First-principles data

Crystal  Case  Functional  Remark  Result
a-SiCN:H with 39 at.% H (modeled as Si36N22C28H54)  reaction Si-N + NH3 → Si-NH2 + H-N of one molecule with one Si-N bond, at one 1.72 Å bond picked as typical, with the attacked Si bonded to 3 N and 1 C, and the leaving N to 1 H and 2 Si at angles of 118° and 128° to the bond, before the molecule comes  r2SCAN+rVV10  the glass is a bond-switching model  Bader effective charge of the Si being attacked 3.05 e; atoms-in-molecules (AIM) net charge of the leaving nitrogen -1.97 e
p-OSG (SiCOH) with 2 CH3 per 3 Si (cell composition Si27C18O45H54)  reaction Si-O + H2 → Si-H + H-O of one molecule with one Si-O bond, at one 1.61 Å bond picked as typical, with the attacked Si bonded to 4 O, and the leaving O to 2 Si at an angle of 143° to the bond, in the product  r2SCAN+rVV10  the glass is a bond-switching model  Bader effective charge of the Si being attacked 3.14 e; atoms-in-molecules (AIM) net charge of the leaving oxygen -1.46 e; net Bader charge on the reacting molecule's attacking H -0.68 e; AIM charge on the hydrogen atom being transferred 0.65 e